PBE run on InScYN3 (space group P-3m1, No. 164), +3% biaxial strain in the (0001) plane, other dimensions held finished: mean distance to the nearest neighbour = 2.388 Å, shortest distance from N to its first shell of neighbours = 2.331 Å, longest distance from N to its first shell of neighbours = 2.455 Å
PBE run on PbAgF6 (space group P-1, No. 2), on the lattice of AgSnF6 finished: mean distance to the nearest neighbour = 2.084 Å, mean distance from the Pb site to its 6 nearest neighbours = 2.111 Å
PBE run on Sn2SeTe (space group R-3m, No. 166), on the lattice of Pb2SeTe finished: mean distance to the nearest neighbour = 3.157 Å, mean distance from the Sn site to its 6 nearest neighbours = 3.191 Å
PBE run on FeTi3Si4 (space group R3, No. 146), on the lattice of Mn3FeSi4 finished: mean distance to the nearest neighbour = 2.311 Å, mean distance from the Ti site to its 13 nearest neighbours = 2.581 Å
PBE run on GeSi6 (space group R3m), +4.5% shear strain between [11-20] and [1-100] finished: mean distance to the nearest neighbour = 2.362 Å, shortest distance from Ge to its first shell of neighbours = 2.377 Å, longest distance from Ge to its first shell of neighbours = 2.425 Å
PBEsol run on Ti2Zr2Si3Ge (space group Pm, No. 6), +0.75% shear strain between [100] and [001] finished: mean distance to the nearest neighbour = 2.547 Å, shortest distance from Ti to its first shell of neighbours = 2.562 Å, longest distance from Ti to its first shell of neighbours = 2.832 Å
LDA run on Hg2MnTe3 (space group Cm, No. 8), +3% shear strain between [010] and [001] finished: mean distance to the nearest neighbour = 2.690 Å, shortest distance from Mn to its first shell of neighbours = 2.611 Å, longest distance from Mn to its first shell of neighbours = 2.667 Å
PBEsol run on InGaAs2 (space group P3m1), on the lattice of InGaSb2 finished: mean distance to the nearest neighbour = 2.688 Å, mean distance from the As site to its 4 nearest neighbours = 2.738 Å
PBEsol run on SnGeSi10 (space group Cm, No. 8), +2.4% biaxial strain in the (001) plane, other dimensions held finished: mean distance to the nearest neighbour = 2.408 Å, shortest distance from Si to its first shell of neighbours = 2.365 Å, longest distance from Si to its first shell of neighbours = 2.583 Å
PBEsol run on Ti2ZrHfO8 (space group Pm, No. 6), +2% uniaxial strain along [001], other dimensions held finished: mean distance to the nearest neighbour = 1.897 Å, shortest distance from Zr to its first shell of neighbours = 1.977 Å, longest distance from Zr to its first shell of neighbours = 2.133 Å
PBE run on cubic lanthanum aluminium oxide, +3% uniaxial strain along [110], other dimensions held finished: mean distance to the nearest neighbour = 2.079 Å, shortest distance from Al to its first shell of neighbours = 1.910 Å, longest distance from Al to its first shell of neighbours = 1.939 Å
PBE run on PtHfSe4, 2D sheet finished: mean distance to the nearest neighbour = 2.572 Å, height between the outermost atoms = 3.300 Å, lattice constant a = 6.482 Å, lattice constant b = 7.233 Å, mean distance from the Hf site to its 6 nearest neighbours = 2.679 Å